Q: What does r2SCAN+U give for Cu2NiTaO6 (space group P1)?
A: The energy separation to the next valence band of the same spin is 0.41 eV.

Q: What does DFT (r2SCAN) give for VAuZn (space group Cmcm)?
A: The V 3d projected DOS at the Fermi level (states/eV per V atom) is 1.13, the Au 5d projected DOS at the Fermi level (states/eV per Au atom) is 0.11 and the Zn 3d projected DOS at the Fermi level (states/eV per Zn atom) is 0.012.

Task: estimate the DFT (r2SCAN) result for ZrPu2PaN4 (space group P2/m).
Answer: volume per atom 14 Å³ per atom

Task: estimate the DFT (r2SCAN) result for Ce3Ni6Si2 (space group Im-3m).
Answer: bulk modulus K 107 GPa

Q: What does DFT (r2SCAN) give for SrYCuSi3 (space group Fmmm)?
A: The ρλ product along the least favorable axis is 40.5 ×10⁻¹⁶ Ω m².

Task: estimate the DFT (r2SCAN) result for PdSe2 (space group C2/m).
Answer: mean net atomic charge of Pd from Bader analysis 0.23 e and mean net atomic charge of Se from Bader analysis -0.12 e

Task: estimate the r2SCAN shifted to the HSE06 gap result for Ba8Al10O41B12 (space group P-1).
Answer: refractive index at 589 nm at 45° to the c axis 1.63, refractive index at 589 nm in a direction 31° from the a axis 1.66 and RI at 589 nm (vibration direction 14° from b) 1.68

Q: What does DFT (r2SCAN) give for CaMgAgZn2 (space group Imm2)?
A: The Vzz at the Ca nucleus is 1.65 ×10²¹ V/m², the Ca quadrupolar asymmetry parameter ηQ is 0.09, the magnitude of e²qQ/h at the Ca site is 1.63 MHz, the frequency of the uppermost Ca NQR line is 0.348 MHz, the Vzz at the Mg nucleus is -0.37 ×10²¹ V/m² and the Mg quadrupolar asymmetry parameter ηQ is 0.80.